Simulation summary

We ran rev-vdW-DF2//r²SCAN+rVV10 on the reaction RuCpEt(CO)2 → Ru(C5H5)(CO)2* + Et* (RuCpEt(CO)2 = dicarbonyl(cyclopentadienyl)(ethyl)ruthenium) at a full inhibitor layer of acetic acid (bound by AcOH → C2H3O2* + ½ H2; 5.6 per nm²), less one molecule per cell, on clean TiN(100) surface (1.78 nm² of surface per supercell) (remark: not checked against measurements) and found that its transition-state level, with the zero of energy at the separated reactants is 0.78 eV, its E_TS − E_IS, with the adsorbed state as initial state (IS) is 1.82 eV, its increase in TS energy caused by the inhibitor, relative to the uninhibited surface, each at its best site is 0.84 eV and its reaction energy from the separated reactants to the adsorbed products is 0.02 eV.
We ran rev-vdW-DF2//r²SCAN+rVV10 on the reaction MoO2Cl2 → MoOCl2* + O* on W(110) + (2×1)-O(3-fold hollow) at θ = 1/2 (1.13 nm² of surface per supercell) (remark: r2SCAN+rVV10 missed its lab check on barriers; a higher saddle may lie on the way; a structure isn't fully relaxed; the path was followed in a higher electronic state) and found that its transition-state level, with the zero of energy at the separated reactants is -1.81 eV.
We ran transition-state theory on rev-vdW-DF2//r²SCAN+rVV10 on H2O adsorbed on a full inhibitor layer of butyl(dimethylamino)dimethylsilane (bound by SiMe2(nBu)(NMe2) + H* → SiC6H15* + C2H7N; 2.5 per nm²) on amorphous HfO2 with 6.7×10¹⁴ OH/cm² (1.19 nm² of surface per supercell) (remark: r2SCAN+rVV10 missed its lab check on layers' densities and losses; one patch of a glass that a learned potential made) and found that its Arrhenius E_a for molecular desorption at 250 °C is 0.84 eV, its lg(k_des/s⁻¹), molecular desorption, T = 150 °C is 6.7, its lg(k_des/s⁻¹), molecular desorption, T = 250 °C is 8.7, its lg(k_des/s⁻¹), molecular desorption, T = 350 °C is 10.0 and its lg(k_des/s⁻¹), molecular desorption, T = 450 °C is 10.9.
We ran transition-state theory on r²SCAN+rVV10 on the reaction SiH3(NSi2H6) → SiH3* + NSi2H6* at a full inhibitor layer of aniline (bound by aniline → C6H6N* + ½ H2; 5.4 per nm²) on bare Cu(111) (1.48 nm² cell, gas at 10 Pa) (remark: not checked against measurements; from a constrained structure, not a true saddle; the final products' energy is unknown; the top may be a constrained point on the way into the layer; with estimated vibrations) and found that its log10 of the net rate per site in s⁻¹ at 150 °C, for this reaction in the absence of competing ones is -53.4, its log10 of the net rate per site in s⁻¹ at 250 °C, for this reaction in the absence of competing ones is -43.2 and its log10 of the net rate per site in s⁻¹ at 350 °C, for this reaction in the absence of competing ones is -36.3.
We ran rev-vdW-DF2//r²SCAN+rVV10 on the reaction O-H* + Ir(MeCp)(chd) → O-Ir(MeCp)(chd·H)* (Ir(MeCp)(chd) = (1,3-cyclohexadiene)(methylcyclopentadienyl)iridium) at a full inhibitor layer of (dimethylamino)trimethylsilane (bound by SiMe3(NMe2) + H* → SiC3H9* + C2H7N; 2.8 per nm²) on amorphous SiO2 with 4.1 OH per nm² (1.45 nm² cell) (remark: not checked against measurements; from a constrained structure, not a true saddle; one patch of a glass that a learned potential made; the slab has a lower form) and found that its transition-state level, with the zero of energy at the separated reactants is 5.05 eV, its E_TS − E_IS, with the adsorbed state as initial state (IS) is 5.59 eV and its increase in TS energy caused by the inhibitor, relative to the uninhibited surface, each at its best site is 5.08 eV.
We ran transition-state theory on r²SCAN+rVV10 on the reaction [C7H7N]H* + Hf(NMe2)4 → [C7H7N]Hf(NMe2)3* + HNMe2 (Hf(NMe2)4 = tetrakis(dimethylamido)hafnium) at a full inhibitor layer of p-toluidine (bound by toluidine → C7H8N* + ½ H2; 1.9 per nm²) on clean ruthenium (0001) surface (1.57 nm² periodic slab, gas held at 10 Pa) (remark: not checked against measurements; with estimated vibrations) and found that its log10 of the net rate per site in s⁻¹ at 150 °C, for this reaction in the absence of competing ones is -6.0, its log10 of the net rate per site in s⁻¹ at 250 °C, for this reaction in the absence of competing ones is -6.1 and its log10 of the net rate per site in s⁻¹ at 350 °C, for this reaction in the absence of competing ones is -6.2.